Computed values

According to DFT-r2SCAN, intermetallic La4RuPt [C2/c] has a second-order elastic constant C11 of 66.5 GPa, a second-order elastic constant C12 of 25.2 GPa, a second-order elastic constant C13 of 34.5 GPa, a second-order elastic constant C22 of 29.4 GPa, a second-order elastic constant C23 of 10.4 GPa and a second-order elastic constant C33 of 60.9 GPa. According to r2SCAN+rVV10, Cu2 Hg1 S1 Si1 Te3 [Cm] has a second-order elastic constant C11 of 90.4 GPa, a second-order elastic constant C12 of 29.4 GPa, a second-order elastic constant C13 of 51.0 GPa, a second-order elastic constant C22 of 107 GPa, a second-order elastic constant C23 of 50.3 GPa and a second-order elastic constant C33 of 77.8 GPa. According to DFT-r2SCAN, Y2Ru5SnSi2 [P4/mbm] has a second-order elastic constant C11 of 287 GPa, a second-order elastic constant C12 of 138 GPa, a second-order elastic constant C13 of 109 GPa, a second-order elastic constant C33 of 325 GPa, a second-order elastic constant C44 of 88.5 GPa and a second-order elastic constant C66 of 108 GPa. At the r2SCAN+rVV10 level, Ba3BiSb [P21/c] shows a second-order elastic constant C46 of 1.9 GPa. At the r2SCAN+rVV10 level, C12H20N10O6Zn [P-1] shows a second-order elastic constant C44 of 22.3 GPa, a second-order elastic constant C55 of 4.4 GPa, a second-order elastic constant C66 of 3.9 GPa, a second-order elastic constant C14 of 5.7 GPa, a second-order elastic constant C15 of 2.2 GPa and a second-order elastic constant C16 of -0.9 GPa. At the DFT-r2SCAN level, Ir2 La1 Mg3 Rh1 Y2 [Amm2] shows a second-order elastic constant C11 of 126 GPa, a second-order elastic constant C12 of 73.8 GPa, a second-order elastic constant C13 of 78.9 GPa, a second-order elastic constant C22 of 131 GPa, a second-order elastic constant C23 of 62.4 GPa and a second-order elastic constant C33 of 120 GPa. According to DFT-r2SCAN, BiMg2IrO8 (bismuth magnesium iridium oxide) [Cmmm] has a second-order elastic constant C44 of 71.7 GPa, a second-order elastic constant C55 of 87.0 GPa and a second-order elastic constant C66 of 26.2 GPa. At the DFT-r2SCAN level, P3 S2 Sb1 Y6 [C2/m] shows a second-order elastic constant C44 of 84.3 GPa, a second-order elastic constant C55 of 50.8 GPa, a second-order elastic constant C66 of 45.7 GPa, a second-order elastic constant C15 of 19.3 GPa, a second-order elastic constant C25 of -8.9 GPa and a second-order elastic constant C35 of -7.2 GPa. At the DFT-r2SCAN level, intermetallic Hf2Fe2Zn [Immm] shows a second-order elastic constant C44 of 34.2 GPa, a second-order elastic constant C55 of 69.6 GPa and a second-order elastic constant C66 of 82.4 GPa. According to r2SCAN+rVV10, Bi2 O1 S2 [C2/m] has a second-order elastic constant C44 of 41.2 GPa, a second-order elastic constant C55 of 11.6 GPa, a second-order elastic constant C66 of 8.6 GPa, a second-order elastic constant C15 of -2.2 GPa, a second-order elastic constant C25 of -16.2 GPa and a second-order elastic constant C35 of -5.7 GPa. At the DFT-r2SCAN level, HoVB4 (holmium vanadium boride) [Pbam] shows a second-order elastic constant C11 of 514 GPa, a second-order elastic constant C12 of 77.2 GPa, a second-order elastic constant C13 of 102 GPa, a second-order elastic constant C22 of 514 GPa, a second-order elastic constant C23 of 111 GPa and a second-order elastic constant C33 of 377 GPa. At the DFT-r2SCAN level, Ti2Pd3Au2 [C2/m] shows a second-order elastic constant C11 of 236 GPa, a second-order elastic constant C12 of 158 GPa, a second-order elastic constant C13 of 109 GPa, a second-order elastic constant C22 of 218 GPa, a second-order elastic constant C23 of 131 GPa and a second-order elastic constant C33 of 259 GPa. According to DFT-r2SCAN, BaPd2Ge2 (barium palladium germanide) [Cmcm] has a second-order elastic constant C11 of 131 GPa, a second-order elastic constant C12 of 57.2 GPa, a second-order elastic constant C13 of 14.6 GPa, a second-order elastic constant C22 of 111 GPa, a second-order elastic constant C23 of 41.5 GPa and a second-order elastic constant C33 of 71.1 GPa. According to DFT-r2SCAN, Hf3MnN (hafnium manganese nitride) [Cmcm] has a second-order elastic constant C11 of 295 GPa, a second-order elastic constant C12 of 92.7 GPa, a second-order elastic constant C13 of 61.7 GPa, a second-order elastic constant C22 of 229 GPa, a second-order elastic constant C23 of 89.3 GPa and a second-order elastic constant C33 of 223 GPa. At the DFT-r2SCAN level, Na2SiO3 [Cmc21] shows a second-order elastic constant C44 of 57.7 GPa, a second-order elastic constant C55 of 39.7 GPa and a second-order elastic constant C66 of 20.3 GPa. At the DFT-r2SCAN level, BaCa(O2)2 [P-1] shows a second-order elastic constant C44 of 35.4 GPa, a second-order elastic constant C55 of 34.5 GPa, a second-order elastic constant C66 of 50.7 GPa, a second-order elastic constant C14 of -4.2 GPa, a second-order elastic constant C15 of -0.9 GPa and a second-order elastic constant C16 of -7.9 GPa. At the r2SCAN+rVV10 level, C4H12N2O8P2Zn2 [P-1] shows a second-order elastic constant C11 of 68.8 GPa, a second-order elastic constant C12 of 21.8 GPa, a second-order elastic constant C13 of 27.9 GPa, a second-order elastic constant C22 of 55.5 GPa, a second-order elastic constant C23 of 27.0 GPa and a second-order elastic constant C33 of 80.2 GPa. According to DFT-r2SCAN, intermetallic Ba12Au6Sn [Im-3] has a second-order elastic constant C11 of 34.5 GPa, a second-order elastic constant C12 of 10.1 GPa and a second-order elastic constant C44 of 6.5 GPa. At the DFT-r2SCAN level, intermetallic Hf3RuZn2 [P4/mmm] shows a second-order elastic constant C11 of 240 GPa, a second-order elastic constant C12 of 106 GPa, a second-order elastic constant C13 of 116 GPa, a second-order elastic constant C33 of 184 GPa, a second-order elastic constant C44 of 84.7 GPa and a second-order elastic constant C66 of 92.0 GPa. According to r2SCAN+rVV10, Ga1 Ge1 Te3 [Cmc21] (remark: elastically unstable) has a second-order elastic constant C44 of -0.6 GPa, a second-order elastic constant C55 of 20.2 GPa and a second-order elastic constant C66 of 3.7 GPa. According to r2SCAN+rVV10, Ge1 In1 Te3 [P21/m] (remark: elastically unstable) has a second-order elastic constant C44 of -2.6 GPa, a second-order elastic constant C55 of 19.5 GPa, a second-order elastic constant C66 of 23.0 GPa, a second-order elastic constant C15 of -9.5 GPa, a second-order elastic constant C25 of -4.3 GPa and a second-order elastic constant C35 of -7.2 GPa. According to DFT-r2SCAN, Bi2PdO4 (bismuth palladium oxide) [P4/ncc] has a second-order elastic constant C11 of 68.7 GPa, a second-order elastic constant C12 of 55.2 GPa, a second-order elastic constant C13 of 36.3 GPa, a second-order elastic constant C33 of 106 GPa, a second-order elastic constant C44 of 18.9 GPa and a second-order elastic constant C66 of 64.8 GPa. According to DFT-r2SCAN, F2 Se3 Sn1 Sr2 [Pnma] has a second-order elastic constant C44 of 27.5 GPa, a second-order elastic constant C55 of 20.4 GPa and a second-order elastic constant C66 of 30.5 GPa. According to DFT-r2SCAN, praseodymium pentaphosphide [P21/m] has a second-order elastic constant C46 of -8.0 GPa.